Simulation summary

crystal & symmetry & case & method & remark & result \\
\hline
La$_2$FePdO$_6$ & R$\bar{3}$ & - & r2SCAN+rVV10 & not the ground state & calculated band gap E$_g$ 0.00 eV \\
CsRb$_2$ScF$_6$ & Fm$\bar{3}$m & - & HSE06 hybrid DFT & - & volume 22.2 Å³ per atom \\
Ba$_3$SrCa$_2$O$_6$ & P$\bar{6}$2m & - & HSEsol & doubtful: it includes the strain energy of another functional's geometry & enthalpy of mixing ΔH$_{mix}$ from the P$\bar{6}$m2 end members BaSrO$_2$ and BaCaO$_2$ 3.282 meV atom⁻¹ \\
Ti$_2$Ta$_2$Co & I4/mmm & neutral Co-on-Ta antisite, periodic cell with 25 atoms & DFT (PBEsol) & - & mean outward NN displacement Δr around the defect -0.029 Å; largest displacement of a host atom 0.153 Å \\